Simulation summary

| Formula | Space group | Case | Functional | Remark | Result |
|---|---|---|---|---|---|
| CH3N(CH2)CHO* → CH3NCHO* + CH2* on Cu(111) | - | - | r2SCAN+rVV10//rev-vdW-DF2 | the same calculation in rev-vdW-DF2 missed its lab check | activation barrier from the adsorbed reactant 1.09 eV |
| amorphous SiO2 with 4.1 OH per nm² | - | etch step (*O)SiF3 + PF5(g) → *OPF4 + SiF4(g) (PF5 breaking the last Si-O back bond; once the site has reacted with 2 HF), at the Si that starts bonded to F at 1.56, F at 1.57, F at 1.57 and O at 1.60 Å, whose 1.60 Å bond breaks, 1.45 nm² cell | transition-state theory on HSE06-D3(BJ)//r2SCAN+rVV10 | r2SCAN+rVV10 missed its lab check on barriers; one patch of a glass that a learned potential made; one site of one small amorphous model; the surface is metastable, as it has a lower form | log10 of the rate of crossing the barrier in s⁻¹ (from the gas at 1 Torr, per free site, 25 °C) -18.9; log10 of the rate of crossing the barrier in s⁻¹ (from the gas at 1 Torr, per free site, 250 °C) -11.0; log10 of the rate of crossing the barrier in s⁻¹ (from the gas at 1 Torr, per free site, 600 °C) -6.6; log10 of the rate constant of crossing the barrier in s⁻¹ (from the adsorbed state, 25 °C) -12.5; log10 of the rate constant of crossing the barrier in s⁻¹ (from the adsorbed state, 250 °C) -2.5; log10 of the rate constant of crossing the barrier in s⁻¹ (from the adsorbed state, 600 °C) 2.8 |
| adsorbed Cl2 on clean NiAl(110) | - | coverage 1.08 per nm², reacted: split into 2 × Cl (on Al and Ni), 1 Cl-Cl bond opened | r2SCAN+rVV10 | - | nonlocal dispersion term of the adsorption energy -0.27 eV |
| [Cu(C2H8N2)(H2O)]⁺(aq) = [Cu(C2H8N2)(OH)](aq) + H⁺(aq) | - | ligand, in any protonation state: ethylenediamine | PBE0-D3(BJ)/SMD//B3LYP-D4 with no outer waters and a literature proton hydration energy | the same calculation in ωB97M-V/SMD missed its lab check; the method's mean absolute error on like measurements is 4.1 log units | pKa at 25 °C 12.9 |
| gas-phase reaction PH2(OiPr) → PH3 + Me2CO | - | - | transition-state theory on ωB97M(2)//PBE0-D3(BJ) | not checked against measurements | log10 of the high-pressure rate constant in s⁻¹ (200 °C) -21.4; log10 of the high-pressure rate constant in s⁻¹ (300 °C) -15.3; log10 of the high-pressure rate constant in s⁻¹ (400 °C) -11.1 |
| cluster of 2 rhodium atoms on the (0001) face of α-Al2O3 fluorinated with 15.3 bridging fluorine atoms per square nanometer | - | best structure from the search, no reaction with the substrate | rev-vdW-DF2 | the same calculation in r2SCAN+rVV10 missed its lab check | binding energy per atom against isolated adatoms (positive if bound) 1.71 eV; energy to detach one atom as an isolated adatom 3.41 eV; energy per atom relative to the bulk metal 4.28 eV; binding energy per atom against free atoms (positive if bound) 1.83 eV |
| Rh + Tl system (two neutral atoms in free space) | - | lowest state identified, negative values mean the thallium end is negative | scalar-relativistic r2SCAN | - | dipole moment (0.4 Å apart) 0.08 D; dipole moment (0.45 Å apart) -2.94 D; dipole moment (0.5 Å apart) -6.04 D; dipole moment (0.6 Å apart) 2.45 D; dipole moment (0.7 Å apart) 1.81 D; dipole moment (0.8 Å apart) 1.71 D |
| gas-phase reaction AlH2(CH2CHCH2) → AlH + CH3CHCH2 | - | - | RPBE//PBE0-D3(BJ) | the same calculation in ωB97M-V missed its lab check | reaction enthalpy at 298 K 116.4 kJ/mol |
| ZnGaInO4 | P2/m | diffusion of interstitial Co, with its cations ordered, path: the lowest for long-range travel along one line, charge +2 | GGA-PBEsol | a rival form or path lies close; the supercell may bias an open shell's anisotropy; not checked against measurements | lowest principal value of the saddle's elastic dipole less the ground state's orientation average (positive if it expands the crystal) -5.2 eV; middle principal value of the saddle's elastic dipole less the ground state's orientation average (positive if it expands the crystal) -0.4 eV; highest principal value of the saddle's elastic dipole less the ground state's orientation average (positive if it expands the crystal) 4.3 eV |
| hydroxylated m-HfO2(001) (7.6 μ-OH per nm²) | - | band of the O-H stretch of hydrogen-bonded OH bonded to two Hf (the higher in wavenumber of 2 such; one mode per cell) at the reacting site after the step O-H* + HfCl4 → O-HfCl3* + HCl, computational cell 1.1 nm² in area | r2SCAN+rVV10 | such values missed their lab check in r2SCAN+rVV10; the product may have lower forms; rough for a hydrogen-bonded group | anharmonic wavenumber (Morse estimate) 3322 cm-1 |
| the reactant complex of the gas-phase reaction MoOF4 + Si(OH)(CH3)(OSiH3)2 → MoO(OSi(CH3)(OSiH3)2)F3 + HF | - | singlet; second reactant: a molecular model of a silanol beside a methyl; surface modeled: a low-k organosilicate | ωB97X-D3(BJ) | - | entropy at 298 K and 1 bar relative to the separated reactants -178.3 J/(mol K); total Hirshfeld charge on the first reactant's atoms -0.10 e |
| bare platinum(111) | - | reaction Ru(tmm)(CO)3 → Ru(tmm)(CO)2* + CO* (Ru(tmm)(CO)3 = tricarbonyl(trimethylenemethane)ruthenium) at a full inhibitor layer of (dimethylamino)trimethylsilane (bound by SiMe3(NMe2) → SiC5H14N* + ½ H2; 1.8 per nm²), 1.67 nm² supercell, gas pressure 10 Pa | transition-state theory on r2SCAN+rVV10 | not checked against measurements; from a constrained structure, not a true saddle; the inhibitors move aside, over an unknown barrier; the top may be a constrained point on the way into the layer; with estimated vibrations | Arrhenius activation energy of the reaction from the adsorbed state (250 °C) 0.85 eV; log10 of the prefactor of the reaction from the adsorbed state in s⁻¹ (250 °C) 12.1; log10 of the rate constant of the reaction from the adsorbed state in s⁻¹ (250 °C) 3.9; log10 of the reverse rate constant in s⁻¹ (250 °C) -11.7; log10 of the reaction probability per collision (250 °C) -9.6 |